First-principles data

formula & system & method & remark & result \\
\hline
amorphous 1:1:2 indium-gallium-zinc oxide & In atom (bonded to 5 O; to 6 O without the defect; 2.06 Å from the defect) at an O vacancy (charge 0; the missing O was bonded to 1 In and 2 Zn; nearest metals Zn at 1.6 Å, Zn at 1.6 Å, In at 2.1 Å, Zn at 2.8 Å and In at 3.0 Å) & r²SCAN & such values missed their lab check, which had only other elements; a learned potential made the glass & indium-115 quadrupolar coupling C_Q -126 MHz; asymmetry parameter η of the electric field gradient tensor 0.71 \\
amorphous 2:1:3 indium-gallium-zinc oxide & In atom (bonded to 5 O; to 6 O without the defect; 2.04 Å from the defect) at an O vacancy (charge 0; the missing O was bonded to 1 In, 1 Ga and 2 Zn; nearest metals Zn at 1.6 Å, Zn at 1.6 Å, In at 2.0 Å, Ga at 2.3 Å and Zn at 3.3 Å) & r²SCAN & such values missed their lab check, which had only other elements; a learned potential made the glass & indium-115 quadrupolar coupling C_Q 272 MHz; asymmetry parameter η of the electric field gradient tensor 0.63 \\
amorphous 2:3:1 indium-gallium-zinc oxide & In atom (bonded to 5 O; 1.96 Å from the defect) at an O vacancy (charge +2; the missing O was bonded to 4 In; nearest metals In at 2.0 Å, In at 2.3 Å, In at 2.3 Å, In at 2.4 Å and Ga at 3.8 Å) & HSE06 on r2SCAN geometries & such values missed their lab check, which had only other elements; a learned potential made the glass; includes a lasting rearrangement of the glass; the sign means little, as η is near 1 & indium-115 quadrupolar coupling C_Q 153 MHz \\
amorphous 4:1:1 indium-gallium-zinc oxide & In atom (with a share of the trapped electrons; neighbours O at 2.05, 2.09, 2.41 and 2.50 Å; nearest metal In at 2.86 Å; 4.44 Å from the defect) at interstitial H (charge -1; as a hydroxyl; nearest metals Zn at 2.4 Å, In at 2.6 Å, In at 2.7 Å, In at 3.0 Å and In at 3.3 Å) & LAK on r2SCAN geometries & such values missed their lab check, which had only other elements; a learned potential made the glass; metals trap two of the electrons, and in HSE06 such forms are almost never as stable as charge +1; includes a lasting rearrangement of the glass; the sign means little, as η is near 1 & indium-115 quadrupolar coupling C_Q -400 MHz; asymmetry parameter η of the electric field gradient tensor 0.96 \\
amorphous In-Ga oxide (In:Ga = 3:1) & In atom (bonded to 6 O; 3.90 Å from the defect) at an O vacancy holding one H (charge +1; as H on metal; the missing O was bonded to 3 In and 1 Ga; nearest metals In at 2.1 Å, Ga at 2.2 Å, In at 2.2 Å, In at 2.5 Å and In at 3.4 Å) & LAK on r2SCAN geometries & such values missed their lab check, which had only other elements; a learned potential made the glass; the sign means little, as η is near 1 & indium-115 quadrupolar coupling C_Q -186 MHz \\
a-InZnO (In:Zn = 2:1) & In atom (bonded to 5 O; 3.77 Å from the defect) at an O vacancy holding two H (charge 0; as two H on metals; the missing O was bonded to 2 In and 2 Zn; nearest metals Zn at 2.1 Å, In at 2.3 Å, In at 2.5 Å, In at 3.0 Å and Zn at 3.3 Å) & LAK on r2SCAN geometries & such values missed their lab check, which had only other elements; a learned potential made the glass; includes a lasting rearrangement of the glass & indium-115 quadrupolar coupling C_Q -289 MHz \\
amorphous 2:1:2 indium-gallium-zinc oxide & In atom (with a share of the trapped electrons; neighbours O at 2.16, 2.27, 2.27 and 2.36 Å; nearest metal In at 3.04 Å; 1.6 Å from the defect) at an O vacancy with one H 2.3 Å away (charge -1; as H on metal; the missing O was bonded to 2 In and 1 Zn; the metals nearest to the vacant site are In at 1.6 Å, In at 1.8 Å, Zn at 2.3 Å, Zn at 2.8 Å and Zn at 3.3 Å) & r²SCAN & such values missed their lab check, which had only other elements; a learned potential made the glass; metals trap two of the electrons, and in HSE06 such forms are almost never as stable as charge +1 & indium-115 quadrupolar coupling C_Q -144 MHz; asymmetry parameter η of the electric field gradient tensor 0.48 \\
amorphous 3:1:1 indium-gallium-zinc oxide & In atom (bonded to 5 O at 2.07 to 2.57 Å), defect-free, quenched sample 7 & HSE06 on r2SCAN geometries & such values missed their lab check, which had only other elements; a learned potential made the glass & indium-115 quadrupolar coupling C_Q 230 MHz \\
In$_{2}$O$_{3}$ in the amorphous phase & In atom (bonded to 6 O; 3.29 Å from the defect) at interstitial H (charge -1; as H on metal; nearest metals In at 1.9 Å, In at 2.1 Å, In at 2.9 Å, In at 3.3 Å and In at 3.4 Å) & LAK on r2SCAN geometries & such values missed their lab check, which had only other elements; a learned potential made the glass; usually not the lowest form at this charge & indium-115 quadrupolar coupling C_Q -174 MHz \\
amorphous 5:1:3 indium-gallium-zinc oxide & In atom (bonded to 4 O; to 5 O without the defect; 2.58 Å from the defect) at an O vacancy (charge +2; the missing O was bonded to 2 In and 2 Zn; nearest metals Zn at 2.4 Å, In at 2.6 Å, Zn at 2.6 Å, In at 2.7 Å and In at 3.3 Å) & r²SCAN & such values missed their lab check, which had only other elements; a learned potential made the glass; includes a lasting rearrangement of the glass & indium-115 quadrupolar coupling C_Q 212 MHz; asymmetry parameter η of the electric field gradient tensor 0.41 \\
a-InZnO (In:Zn = 5:1) & In atom (bonded to 6 O; 3.67 Å from the defect) at interstitial H (charge +1; as a hydroxyl; nearest metals Zn at 2.4 Å, In at 2.6 Å, Zn at 2.7 Å, In at 2.7 Å and In at 2.8 Å) & HSE06 on r2SCAN geometries & such values missed their lab check, which had only other elements; a learned potential made the glass; the sign means little, as η is near 1 & indium-115 quadrupolar coupling C_Q 126 MHz \\
a-InGaO (In:Ga = 1:1) & In atom (bonded to 4 O; to 5 O without the defect; 2.20 Å from the defect) at an O vacancy holding one H (charge +1; as H on metal; the missing O was bonded to 2 In and 1 Ga; nearest metals Ga at 1.7 Å, In at 2.2 Å, In at 2.3 Å, In at 3.6 Å and In at 3.7 Å) & r²SCAN & such values missed their lab check, which had only other elements; a learned potential made the glass & indium-115 quadrupolar coupling C_Q 271 MHz; asymmetry parameter η of the electric field gradient tensor 0.17 \\
amorphous In-Ga-Zn oxide (In:Ga:Zn = 3:2:1) & In atom (bonded to 4 O and 1 H; to 6 O without the defect; 1.88 Å from the defect) at an O vacancy holding two H (charge 0; as two H on metals; the missing O was bonded to 3 In and 1 Ga; nearest metals In at 2.1 Å, Ga at 2.2 Å, In at 2.4 Å, In at 2.4 Å and Ga at 3.7 Å) & LAK on r2SCAN geometries & such values missed their lab check, which had only other elements; a learned potential made the glass & indium-115 quadrupolar coupling C_Q 338 MHz \\
a-InGaO (In:Ga = 1:2) & In atom (bonded to 5 O; 2.19 Å from the defect) at an O vacancy holding one H (charge -1; as H on metal; the missing O was bonded to 3 In and 1 Ga; nearest metals Ga at 1.8 Å, In at 2.2 Å, In at 2.4 Å, In at 2.7 Å and Ga at 2.8 Å) & r²SCAN & such values missed their lab check, which had only other elements; a learned potential made the glass; metals trap two of the electrons, and in HSE06 such forms are almost never as stable as charge +1; includes a lasting rearrangement of the glass & indium-115 quadrupolar coupling C_Q 58 MHz; asymmetry parameter η of the electric field gradient tensor 0.77 \\
amorphous In-Zn oxide (In:Zn = 1:3) & In atom (bonded to 5 O at 2.06 to 2.19 Å), defect-free, quenched sample 7 & r²SCAN & such values missed their lab check, which had only other elements; a learned potential made the glass & indium-115 quadrupolar coupling C_Q 178 MHz; asymmetry parameter η of the electric field gradient tensor 0.11 \\
amorphous 1:1:4 indium-gallium-zinc oxide & In atom (neighbours O at 2.03, 2.15, 2.19 and 2.25 Å; H at 1.78 Å; nearest metal Zn at 3.00 Å; 1.78 Å from the defect) at an O vacancy holding two H (charge 0; as two H on metals; the missing O was bonded to 1 In, 1 Ga and 2 Zn; nearest metals Ga at 1.8 Å, Zn at 2.1 Å, In at 2.4 Å, Zn at 2.6 Å and Ga at 3.3 Å) & HSE06 on r2SCAN geometries & such values missed their lab check, which had only other elements; a learned potential made the glass & indium-115 quadrupolar coupling C_Q -430 MHz; asymmetry parameter η of the electric field gradient tensor 0.82 \\
amorphous In-Ga-Zn oxide (In:Ga:Zn = 4:2:3) & In atom (neighbours O at 2.10, 2.13, 2.15, 2.15 and 2.20 Å; nearest metal Zn at 3.24 Å; 2.14 Å from the defect) at an O vacancy (charge +2; the missing O was bonded to 2 In, 1 Ga and 1 Zn; nearest metals In at 2.1 Å, Zn at 2.3 Å, Ga at 2.5 Å, In at 2.7 Å and In at 3.4 Å) & HSE06 on r2SCAN geometries & such values missed their lab check, which had only other elements; a learned potential made the glass & indium-115 quadrupolar coupling C_Q 256 MHz; asymmetry parameter η of the electric field gradient tensor 0.20 \\
a-InZnO (In:Zn = 1:1) & In atom (bonded to 6 O; 3.43 Å from the defect) at interstitial H (charge +1; as a hydroxyl; nearest metals In at 2.6 Å, Zn at 2.6 Å, In at 2.6 Å, In at 2.7 Å and In at 3.2 Å) & r²SCAN & such values missed their lab check, which had only other elements; a learned potential made the glass & indium-115 quadrupolar coupling C_Q 139 MHz; asymmetry parameter η of the electric field gradient tensor 0.61 \\
amorphous 3:1:2 indium-gallium-zinc oxide & In atom (bonded to 5 O; 3.23 Å from the defect) at an O vacancy holding two H (charge 0; as two H on metals; the missing O was bonded to 1 In and 2 Zn; nearest metals Zn at 2.0 Å, In at 2.0 Å, Zn at 2.3 Å, In at 3.2 Å and Ga at 3.5 Å) & HSE06 on r2SCAN geometries & such values missed their lab check, which had only other elements; a learned potential made the glass & indium-115 quadrupolar coupling C_Q -178 MHz \\
InGaZnO$_{4}$ quenched into the amorphous state at 270 K ps⁻¹ & In atom (bonded to 5 O; 3.75 Å from the defect) at an O vacancy with one H 4.6 Å away (charge +1; as H on metal; the missing O was bonded to 1 In and 3 Zn; the metals nearest to the vacant site are Zn at 1.9 Å, Zn at 2.3 Å, In at 2.6 Å, Zn at 2.9 Å and Ga at 3.2 Å) & HSE06 on r2SCAN geometries & such values missed their lab check, which had only other elements; a learned potential made the glass; includes a lasting rearrangement of the glass & indium-115 quadrupolar coupling C_Q -204 MHz \\
a-InGaO (In:Ga = 1:5) & In atom (bonded to 5 O; 3.29 Å from the defect) at interstitial H (charge -1; as H on metal; nearest metals Ga at 1.7 Å, Ga at 1.8 Å, Ga at 2.7 Å, Ga at 3.2 Å and Ga at 3.2 Å) & r²SCAN & such values missed their lab check, which had only other elements; a learned potential made the glass; usually not the lowest form at this charge & indium-115 quadrupolar coupling C_Q -174 MHz; asymmetry parameter η of the electric field gradient tensor 0.67 \\
amorphous 10:1:1 indium-gallium-zinc oxide & In atom (bonded to 5 O; 3.59 Å from the defect) at an O vacancy (charge +2; the missing O was bonded to 2 In and 1 Zn; nearest metals Zn at 2.2 Å, In at 2.3 Å, In at 2.9 Å, Ga at 3.0 Å and In at 3.6 Å) & LAK on r2SCAN geometries & such values missed their lab check, which had only other elements; a learned potential made the glass & indium-115 quadrupolar coupling C_Q -154 MHz \\
a-InZnO (In:Zn = 1:2) & In atom (bonded to 5 O; to 6 O without the defect; 2.46 Å from the defect) at an O vacancy (charge +2; the missing O was bonded to 2 In and 2 Zn; nearest metals Zn at 1.9 Å, In at 1.9 Å, Zn at 2.0 Å, In at 2.5 Å and Zn at 3.0 Å) & r²SCAN & such values missed their lab check, which had only other elements; a learned potential made the glass & indium-115 quadrupolar coupling C_Q -194 MHz; asymmetry parameter η of the electric field gradient tensor 0.29 \\
a-InGaO (In:Ga = 2:1) & In atom (bonded to 6 O at 2.05 to 2.56 Å), defect-free, quenched sample 5 & r²SCAN & such values missed their lab check, which had only other elements; a learned potential made the glass & indium-115 quadrupolar coupling C_Q 248 MHz; asymmetry parameter η of the electric field gradient tensor 0.77 \\